Simulation summary

Formula & Symmetry & observed & Functional & Result \\
\hline
orthorhombic barium cadmium selenide Ba2CdSe3 & Pnma & - & hybrid DFT (HSE06) & theoretical direct band gap 2.59 eV; theoretical band-gap energy (incl. SOC) 2.47 eV; theoretical minimum vertical band gap in the presence of SOC 2.47 eV \\
triclinic copper indium fluoride Cu2InF6 & P-1 & - & r2SCAN+U & theoretical direct band gap 0.33 eV \\
orthorhombic Rb-K-Cd-Sn compound RbKCdSn & Amm2 & - & hybrid DFT (HSE06) & theoretical direct band gap 0.69 eV; theoretical band-gap energy (incl. SOC) 0.38 eV; theoretical minimum vertical band gap in the presence of SOC 0.70 eV \\
orthorhombic ordered RbI0.8Cl0.2 & Immm & - & hybrid DFT (HSE06) & theoretical direct band gap 4.90 eV; theoretical band-gap energy (incl. SOC) 4.59 eV; theoretical minimum vertical band gap in the presence of SOC 4.59 eV \\
Cs4Mo5O15(P2O7) & C2221 & - & hybrid DFT (HSE06) & theoretical direct band gap 4.80 eV; theoretical band-gap energy (incl. SOC) 4.79 eV \\
monoclinic potassium strontium lead fluoride K2SrPbF8 & P2/m & - & hybrid DFT (HSE06) & theoretical direct band gap 3.77 eV; theoretical band-gap energy (incl. SOC) 3.80 eV; theoretical minimum vertical band gap in the presence of SOC 3.80 eV \\
tetragonal Cs5S2I & I4/mcm & - & r2SCAN+rVV10 & theoretical direct band gap 2.18 eV; theoretical band-gap energy (incl. SOC) 2.17 eV \\
triclinic C16H22N4NiO10S2 & P-1 & - & hybrid DFT (HSE06) & theoretical direct band gap 3.71 eV \\
trigonal SrGaSiH & P3m1 & - & hybrid DFT (HSE06) & theoretical direct band gap 1.73 eV; theoretical band-gap energy (incl. SOC) 0.96 eV \\
monoclinic cesium zinc indium chloride CsZnInCl4 & P2_1/m & - & hybrid DFT (HSE06) & theoretical direct band gap 3.72 eV; theoretical band-gap energy (incl. SOC) 3.66 eV \\
monoclinic yttrium osmium oxide YOs3O9 & P2_1/m & - & hybrid DFT (HSE06) & theoretical direct band gap 1.43 eV \\
trigonal barium magnesium oxide BaMgO2 & P3_121 & - & GW (G0W0@r2SCAN) & theoretical direct band gap 5.56 eV; QP renormalization factor Z_VBM 0.76; quasiparticle residue at the bottom of the conduction band 0.84; theoretical band-gap energy (incl. SOC) 5.45 eV; theoretical minimum vertical band gap in the presence of SOC 5.55 eV \\
rhombohedral K2FeTeO6 & R-3m & - & hybrid DFT (HSE06) & theoretical direct band gap 0.12 eV \\
monoclinic IrI2Br & C2/m & - & hybrid DFT (HSE06) & theoretical direct band gap 2.36 eV; theoretical band-gap energy (incl. SOC) 2.18 eV; theoretical minimum vertical band gap in the presence of SOC 2.29 eV \\
orthorhombic strontium tin phosphide Sr7SnP6 & Ibam & - & hybrid DFT (HSE06) & theoretical direct band gap 1.74 eV; theoretical band-gap energy (incl. SOC) 1.66 eV; theoretical minimum vertical band gap in the presence of SOC 1.73 eV \\
tetragonal strontium nickel vanadium oxide SrNi2V2O8 & I4_1cd & - & hybrid DFT (HSE06) & theoretical direct band gap 4.31 eV \\
low-temperature Ru2Ge3 & - & band gap = 0.52 eV (low-temperature, thermal gap) & hybrid DFT (HSE06) & theoretical direct band gap 0.87 eV; theoretical band-gap energy (incl. SOC) 0.87 eV \\
monoclinic potassium calcium platinum oxide K3Ca2PtO6 & C2/m & - & hybrid DFT (HSE06) & theoretical direct band gap 1.04 eV \\
triclinic C9H17NO2 & P-1 & - & r2SCAN+rVV10 & theoretical direct band gap 5.39 eV \\
triclinic cesium rubidium iron chloride CsRbFeCl4 & P-1 & - & r2SCAN+U+rVV10 & theoretical direct band gap 2.94 eV \\
monoclinic KAgP2O6 & P2_1/c & - & DFT (r2SCAN) & theoretical direct band gap 3.40 eV \\
orthorhombic gadolinium manganese nitride Gd2MnN3 & Immm & - & hybrid DFT (HSE06) & theoretical direct band gap 1.30 eV \\
monoclinic cesium scandium plutonium telluride Cs3ScPu2Te6 & C2/m & - & r2SCAN+rVV10 & theoretical direct band gap 0.66 eV; theoretical band-gap energy (incl. SOC) 0.58 eV \\
rhombohedral ordered Cd0.5Zn0.5Te & R3m & - & hybrid DFT (HSE06) & theoretical direct band gap 1.69 eV; theoretical band-gap energy (incl. SOC) 1.38 eV; theoretical minimum vertical band gap in the presence of SOC 1.38 eV \\
monoclinic scandium nickel platinum antimonide Sc2NiPtSb2 & Pm & - & hybrid DFT (HSE06) & theoretical direct band gap 0.54 eV; theoretical band-gap energy (incl. SOC) 0.21 eV; theoretical minimum vertical band gap in the presence of SOC 0.42 eV \\
orthorhombic lithium europium oxide LiEuO2 & Pnma & - & hybrid DFT (HSE06) & theoretical direct band gap 3.48 eV \\
trigonal lithium cobalt ruthenium fluoride LiCoRuF6 & P-31c & - & hybrid DFT (HSE06) & theoretical direct band gap 2.65 eV \\
triclinic lithium nickel aluminum oxide Li3NiAl2O6 & P-1 & - & hybrid DFT (HSE06) & theoretical direct band gap 2.71 eV \\
orthorhombic SrYAgSeS2 & Cmcm & - & hybrid DFT (HSE06) & theoretical direct band gap 2.57 eV; theoretical band-gap energy (incl. SOC) 2.40 eV \\
monoclinic cesium cerium plutonium selenide Cs2Ce2PuSe6 & C2/m & - & hybrid DFT (HSE06) & theoretical direct band gap 1.19 eV \\
Ca3C3Se & P-6m2 & - & hybrid DFT (HSE06) & theoretical direct band gap 2.77 eV; theoretical band-gap energy (incl. SOC) 1.90 eV \\
CsFeInCl6 & C2 & - & r2SCAN+U+rVV10 & theoretical direct band gap 3.02 eV \\